formula & symmetry & system & theory & remark & result \\
\hline
HfCo$_{3}$Al$_{2}$ & P$\bar{3}$m1 & neutral point defect $\mathrm{V_{Hf}}$, 36-atom supercell & DFT (r2SCAN) & doubtful & D(E) averaged from about 0.4 eV below to about 0.4 eV above E$_{F}$ 0.462 states/eV per atom; DOS spin polarization near E$_{F}$ 23.54 %; net magnetic moment of the simulation cell (spin only) 7.092 μ_B; largest single-site spin moment (m$_{max}$) 1.427 μ_B \\
Sn$_{5}$BiSb$_{4}$ & Fmmm & point defect $\mathrm{As_{Sn}}$ (next to 1 Bi and 5 Sb), 1-in-15 replacement & DFT (r2SCAN) & - & D(E) averaged from about 0.4 eV below to about 0.4 eV above E$_{F}$ 0.457 states/eV per atom \\
Zr3Ti2NbN6 & P3m1 & - & v2-sregTM & - & D(E) averaged from about 0.4 eV below to about 0.4 eV above E$_{F}$ 0.394 states/eV per atom \\
Mg2PdAu6 & C2/m & Cd substituting for Mg, 1 in 8 & DFT (PBEsol) & - & D(E) averaged from about 0.4 eV below to about 0.4 eV above E$_{F}$ 0.291 states/eV per atom \\